Simulation summary

According to r2SCAN+rVV10, one N2 molecule on free-standing monolayer h-BN with a six-atom hole (one ring) whose 6 rim atoms each carry one H (at the transition state for passing through) (remark: within the noise) has an imaginary wavenumber along the path with the sheet held still of 99 cm-1.

According to HSE06 on r2SCAN geometries, an O atom (bonded to 3 In and 1 Ga; 2.69 Å from the defect) at an O vacancy holding two H (charge +2; as one H on metal and a hydroxyl; the missing O was bonded to 1 In and 2 Ga; nearest metals Ga at 1.6 Å, In at 2.1 Å, Ga at 2.7 Å, Ga at 3.0 Å and In at 3.2 Å) in a-In-Ga-O (cation ratio In:Ga = 1:1) (remark: such values missed their lab check; a learned potential made the glass; the sign means little, as η is near 1) has a quadrupole coupling C_Q of ¹⁷O of 2.42 MHz.

According to rev-vdW-DF2, the reaction WH(Cp)* → WH* + (Cp)* on W(110) has a W-C distance in the transition state (breaking bond) of 3.48 Å, a magnitude of the transition state's imaginary frequency (rigid slab) of 132 cm-1, a net Bader charge on the adsorbate in the transition state of -1.44 e and a zero-point correction to the forward barrier of -0.12 eV.

At the a collision-limit estimate on ωB97M-V//PBE0-D3(BJ) level, the gas-phase reaction ZrI(NMe2)3 → Zr(NMe2)3 + I (remark: not checked against measurements) shows a log10 of an upper bound on the high-pressure rate constant in s⁻¹ (200 °C) of -25.2, a log10 of an upper bound on the high-pressure rate constant in s⁻¹ (300 °C) of -17.8 and a log10 of an upper bound on the high-pressure rate constant in s⁻¹ (400 °C) of -12.7.

At the rev-vdW-DF2 level, SiH2F_ads → SiH2_ads + F_ads on silicon-terminated tetragonal WSi2(112) (remark: this method missed its lab check) shows an activation barrier from the adsorbed reactant of 0.68 eV.

At the LAK on r2SCAN geometries level, an O atom (bonded to 1 In and 3 Zn; 3.08 Å from the defect) at an O vacancy holding one H (charge +1; as H on metal; the missing O was bonded to 1 In, 1 Ga and 2 Zn; nearest metals Ga at 1.8 Å, Zn at 2.0 Å, In at 2.1 Å, Zn at 2.7 Å and Zn at 3.0 Å) in a-InGaZnO (In:Ga:Zn = 5:1:6) (remark: such values missed their lab check; a learned potential made the glass) shows a quadrupole coupling C_Q of ¹⁷O of 3.78 MHz.

At the r2SCAN level, the F-43m GaAs host with silicon incorporated at 1.56% of the arsenic lattice positions (3.4×10²⁰ cm⁻³) (periodic array of neutral dopants, at the undoped r2SCAN lattice, site symmetry -43m) (remark: not checked against measurements) shows a mean nearest-neighbor distance of Si of 2.378 Å, a displacement of Si from the lattice site of 0.00 Å and a mean nearest-neighbor distance of the replaced atom in the undoped host of 2.454 Å.

At the r2SCAN with HSE06 band edges + a polaron self-interaction correction level, Nb_C in 4H-silicon carbide (on the 2a site with 4 Si neighbours at a mean 1.89 Å, in the growth that favours it most, with chemical potentials relative to the elements of -1.08 eV for Nb and -0.33 eV for C) (remark: not converged with the cell's size; not checked against measurements) shows a formation energy with Fermi level at valence band top (charge 0) of 9.71 eV.

According to optB88-vdW//rev-vdW-DF2, the reaction CH2CHCHCH2* → CH2CHCHCH* + H* on Rh(111) (remark: the same calculation in rev-vdW-DF2 missed its lab check) has an activation barrier from the adsorbed reactant of 0.60 eV and an energy of the transition state relative to the gas-phase reactant of -1.63 eV.

According to r2SCAN + a Boltzmann size-effect model, C16 copper dialuminide ((101) top surface, current along [11-1], single crystal with fully diffuse surfaces) (remark: not checked against measurements; its bulk resistivity comes from a calculation that missed its lab check) has a thin-film resistivity at 295 K (5 nm thick) of 12.0 μΩ cm, a thin-film resistivity at 295 K (10 nm thick) of 8.86 μΩ cm and a thin-film resistivity at 295 K (20 nm thick) of 7.16 μΩ cm.

According to rev-vdW-DF2, the reaction SiCl3N(C(CH3)(NCH(CH3)2))(CH(CH3)2)* → iPr-amd* + SiCl3* on Co/Si-terminated CoSi(100) (iPr-amd: N,N'-diisopropylacetamidinate) (remark: not checked against measurements; a lower, chelated state may have been missed) has a reaction energy (each species adsorbed separately) of -2.05 eV.

According to rev-vdW-DF2, H diffusion into the stepped Mo(321) surface (the most weakly bound atom of an adsorbed layer of 14.4 H atoms/nm² (8 per cell), with the others left on the surface, from its most stable site on the surface to that up to 2.15 Å deep) (remark: not checked against measurements) has an overall barrier (without zero-point energy) of 0.85 eV, a zero-point correction to the barrier of 0.04 eV and a rate prefactor (300 °C) of 8e+12 s⁻¹.

At the LAK with a full core hole on r2SCAN geometries level, an O atom (neighbours Zn at 2.00 Å (which has 4 O), In at 2.11 Å (5 O), In at 2.36 Å (5 O), In at 2.41 Å (5 O)) in a-InGaZnO (In:Ga:Zn = 4:1:1) (defect-free, quenched sample 3, 1 eV broadening, energy scale calibrated to ZnO's measured peak) (remark: such values missed their lab check; a learned potential made the glass) shows an onset of the O K-edge absorption (where the cross-section reaches 0.25 Mb) of 531.31 eV, a centroid of the O K-edge absorption (over 528 to 548 eV) of 538.03 eV, a peak energy of the O K-edge absorption (1st of 2 peaks) of 533.2 eV and a peak energy of the O K-edge absorption (2nd of 2 peaks) of 538.0 eV.

According to r2SCAN+rVV10, an O atom (in C3H7Cl2HfO; bonded to C and Hf) of the adsorbed product of the step O-HfCl3* + iPrOH → O-HfCl2(OiPr)* + HCl (earlier: HfCl4 binds at O-H and loses Cl as HCl) on (101)-oriented α-cristobalite SiO2 with a single-silanol surface concentration of 4.9 × 10¹⁴ cm⁻² (coverage 0.61 per nm²) (remark: the product may have lower forms) has a bond length O-C of 1.42 Å, a bond length O-Hf of 1.87 Å and a height above the adsorbate-free surface's top heavy atom of 2.4 Å.

According to r2SCAN-D4//PBE0-D3(BJ), the gas-phase reaction P(NiPr2)3 → P(NiPr2)2 + NiPr2 (remark: not checked against measurements) has a bond dissociation enthalpy at 298 K of 203.3 kJ/mol.

According to PBE0-D3(BJ), the gas-phase reaction SeEt2 + NH3 → SeEt(NH2) + C2H6 (remark: not checked against measurements) has a reaction enthalpy at 298 K of 39.3 kJ/mol and a reaction entropy at 298 K and 1 bar of 10 J/(mol K).